Simulation summary

K2PtSeS [C2/c] | DFT-LDA | effective mass of electrons 0.54 m0
CsRbGeF4Br2 [I-4m2] | HSE12s | effective mass of electrons 0.55 m0
GaAl4BN6 [Cm] | DFT-LDA | effective mass of electrons 0.34 m0
Co4Sb3AsS4 [P1] | MS1 | effective mass of electrons 2.34 m0
RbTl2TaO4 [Cm] | DFT-LDA | effective mass of electrons 0.80 m0
CsKAu2F8 [Imm2] | HSE06 hybrid DFT (remark: doubtful) | effective mass of electrons 2.66 m0
Zn4SeS2Te [Pmm2] | rVV10 | effective mass of electrons 0.30 m0
Y2SH4 [R-3m] | TM | effective mass of electrons 0.52 m0
Li2Be2PAs [P4mm] | PBEsol+D3 | effective mass of electrons 0.29 m0
Sb2S5 [C2/c] | HSE06 hybrid DFT | effective mass of electrons 0.24 m0
ordered Zn0.5Cd0.5Sb2 [Pc] | r2SCAN meta-GGA | effective mass of electrons 0.12 m0
BaAlGaSe4 [Ama2] | r2SCAN+D4 | effective mass of electrons 0.46 m0
InCu2PSe4 [I-42m] | r2SCAN+D4+SOC (remark: doubtful: the gap is so narrow that the bands may be inverted) | effective mass of electrons 0.35 m0
SrCa2F6 [P-31m] | r2SCAN meta-GGA | effective mass of electrons 0.58 m0
Mg2SnGeN4 [Pmn21] | DFT (PBEsol) | effective mass of electrons 0.17 m0
ordered Sr0.25Ca0.75S [P4/mmm] | r2SCAN meta-GGA (remark: doubtful) | effective mass of electrons 0.42 m0